Computed values

| formula | space group | system | measured | functional | result |
|---|---|---|---|---|---|
| CdSe2Zn | P3m1 | in the CdZnS2 lattice | - | DFT-LDA | mean electron mass 0.09 m_e |
| 6H-ZnS | P63mc | started as P63mc | ZnS (sphalerite, F-43m): formation enthalpy = -206 kJ/mol, or -1.068 eV/atom (298 K) | r²SCAN+D4 | energy of formation -1.04 eV/atom |
| MgCdSn2O6 | Pmn21 | +0.75% biaxial strain in the (001) plane | - | GGA-PBEsol | calculated smallest direct gap 1.482 eV |
| NbO4Ti | Cmmm | - | - | GGA-PBE | density of states at the Fermi level 0.656 states/eV per atom |
| Ag2PdSn | Pmmn | in the Ag2NiSn lattice | - | GGA-PBEsol | mean distance to the nearest neighbour 2.734 Å; mean distance from the Pd site to its 12 nearest neighbours 2.842 Å |
| F3FeOTl | P21 | - | - | PBE+U | calculated gap between filled and empty bands at the mesh's k-points, which can be wider than the band gap (0 if under 0.1 eV) 0.00 eV |
| S2Sn | I-42d | - | S2Sn (P-3m1): band gap = 2.2 eV (298 K, direct) | HSEsol | calculated band gap 2.56 eV |
| Pd2GeSi | P21 | +3% biaxial strain in the (100) plane, other dimensions held | - | GGA-PBEsol | density of states within about 0.2 eV of the Fermi level 0.298 states/eV per atom; mean in-plane stress, positive in tension 7.250 GPa |